crystal & system & method & remark & result \\
\hline
initially bare bixbyite Y2O3(111), after adsorbing 9.3 HBr per nm² & 1.94 nm² cell & r2SCAN+rVV10 & a rebuilt layer, which a real surface needn't reach; from a provisional projection & pre-modification mean ICOHP of the back bonds to O that survive, at surface Y that becomes bonded to 1 added Br -3.58 eV; final-state average ICOHP of the unbroken back bonds to O of surface Y atoms having 1 added Br neighbours -3.32 eV \\
hydroxylated MgO(111), with 13.1 bridging OH per nm², after replacing 9.8 OH per nm² by Br & 0.92 nm² cell & r2SCAN+rVV10 & a rebuilt layer, which a real surface needn't reach; from a provisional projection & pre-modification mean ICOHP of the back bonds to O that survive, at surface Mg that becomes bonded to 1 added Br -1.39 eV; final-state average ICOHP of the unbroken back bonds to O of surface Mg atoms having 1 added Br neighbours -1.46 eV \\
a rearranged form of hydroxylated tetragonal SrTiO3(001), SrO-ended, with OH that bridge two Sr and lattice OH, after adsorbing 1.7 HCl per nm² & 1.21 nm² cell & r2SCAN+rVV10 & a rebuilt layer, which a real surface needn't reach; from a provisional projection & pre-modification mean ICOHP of the back bonds to O that survive, at surface Sr that becomes bonded to 1 added Cl -0.76 eV; final-state average ICOHP of the unbroken back bonds to O of surface Sr atoms having 1 added Cl neighbours -0.71 eV \\
W(110), with half a layer of O in threefold hollows (2×1), after adsorbing 10.6 F per nm² & 1.13 nm² cell & r2SCAN+rVV10 & a rebuilt layer, which a real surface needn't reach; from a provisional projection & mean pre-modification ICOHP of the unbroken back bonds to O for a lifted surface W atom that binds 5 added F -4.43 eV; mean ICOHP of unbroken W–O backbonds after surface modification (lifted surface W bound to 5 added F) -6.46 eV \\